## Sr2Mn2SnO8 [C2/m]
PET-OMat-S+D3(BJ) (machine-learned potential) results
lowest optical-branch frequency at the BZ center (negative for an imaginary mode): 138.3 cm⁻¹

## monoclinic Sr4Ca3Au2 [C2/m]
DFT (PBEsol) results
lowest optical-branch frequency at the BZ center (negative for an imaginary mode): 34.40 cm⁻¹

## cubic Sc2RhZn [Fm-3m]
PET-MAD-S 1.6 (machine-learned potential) results
lowest optical-branch frequency at the BZ center (negative for an imaginary mode): 100.0 cm⁻¹

## Sc2InSe [R-3m]
SevenNet-0 (machine-learned potential) results
remark: doubtful: it relaxed to a cell whose proportions differ from the given one's by over 8%
lowest optical-branch frequency at the BZ center (negative for an imaginary mode): 85.07 cm⁻¹

## trigonal Nb2WMoC4 [P3m1]
PET-OMat-S (machine-learned potential) results
lowest optical-branch frequency at the BZ center (negative for an imaginary mode): 101.0 cm⁻¹

## NiCu2Si [I-4m2]
MACE-MPA-0 (machine-learned potential) results
lowest optical-branch frequency at the BZ center (negative for an imaginary mode): 143.0 cm⁻¹

## monoclinic Pd4AgO8 [C2/m]
DFT (PBEsol) results
lowest optical-branch frequency at the BZ center (negative for an imaginary mode): 47.31 cm⁻¹

## tetragonal CaPdAuGa2 [P4/nmm]
PET-OMat-S (machine-learned potential) results
lowest optical-branch frequency at the BZ center (negative for an imaginary mode): 45.82 cm⁻¹

## orthorhombic SrLa7 [Immm]
DFT (PBEsol) results
lowest optical-branch frequency at the BZ center (negative for an imaginary mode): 31.76 cm⁻¹

## monoclinic La2ScInO6 [P21/c]
DFT (PBEsol) results
lowest optical-branch frequency at the BZ center (negative for an imaginary mode): 79.06 cm⁻¹

## cubic SnCoGe [F-43m]
MACE-MPA-0 (machine-learned potential) results
lowest optical-branch frequency at the BZ center (negative for an imaginary mode): 154.4 cm⁻¹

## monoclinic W2Mo8Cr [C2/m]
DFT (PBEsol) results
lowest optical-branch frequency at the BZ center (negative for an imaginary mode): 121.4 cm⁻¹